Calculated properties

With hybrid DFT (HSE06), we obtain for HfTa2Zn3 in P4/mmm a density of states within about 0.2 eV of the Fermi level of 0.389 states/eV per atom.
Calculations on diiron silicide in P3̄m1 ((0001) biaxial strain, ε = -0.5%) with DFT-PBEsol yield a density of states within about 0.2 eV of the Fermi level of 0.583 states/eV per atom, a spin polarisation near the Fermi level of 53.28 %, a largest spin moment on one atom of 2.513 μB, a magnetocrystalline anisotropy (positive for an easy axis) of -0.038 meV/atom, a magnetocrystalline anisotropy per volume (positive for an easy axis) of -0.582 MJ/m³ and an orbital moment of the most magnetic element of 0.015 μB.
With mBEEF, we obtain for CoFe in C2/m a density of states within about 0.2 eV of the Fermi level of 0.984 states/eV per atom, a mean Fermi velocity of 2.674 10⁵ m/s, a spin polarisation near the Fermi level of -73.64 % and a largest spin moment on one atom of 2.623 μB. As measured, CoFe (Pm-3m) has an ordered moment of 2.8 μB (for Fe, ordered alloy, approximate, neutron diffraction and magnetization).
Calculations on ScCuPb in P6₃mc with DFT (r2SCAN) yield a density of states within about 0.2 eV of the Fermi level of 0.185 states/eV per atom.
Calculations on Mo₃Au₅ in Cmmm with MS1 yield a density of states within about 0.2 eV of the Fermi level of 0.945 states/eV per atom.
Calculations on CaAu₂ in P6/mmm with DFT-PBEsol yield a density of states within about 0.2 eV of the Fermi level of 0.296 states/eV per atom, a shear modulus (Hill average) of 19.02 GPa, a Young's modulus (Hill average) of 52.34 GPa, an elastic constant C11 of 143.6 GPa, an elastic constant C12 of 119.1 GPa and an elastic constant C13 of 40.31 GPa.
Calculations on YFeB in P4/nmm ((001) biaxial strain, ε = +3%) with MS1 yield a density of states within about 0.2 eV of the Fermi level of 0.663 states/eV per atom, a spin polarisation near the Fermi level of -28.60 % and a largest spin moment on one atom of 1.133 μB.
With DFT (r2SCAN), we obtain for Cu₄AuIn in C2/m a density of states within about 0.2 eV of the Fermi level of 0.288 states/eV per atom.
With MS2, we obtain for CuGe2P3 in Imm2 a density of states within about 0.2 eV of the Fermi level of 0.037 states/eV per atom.
Calculations on Mg₂Sc₆O in Fm3̄m (-3.6% biaxial strain parallel to (001), zero out-of-plane strain) with DFT (LDA) yield a density of states within about 0.2 eV of the Fermi level of 1.125 states/eV per atom.
Calculations on C54 titanium digermanide in Fddd with mBEEF yield a density of states within about 0.2 eV of the Fermi level of 0.346 states/eV per atom.
With MGGAC, we obtain for Ta₆IrRh in Pm3̄ a density of states within about 0.2 eV of the Fermi level of 0.365 states/eV per atom.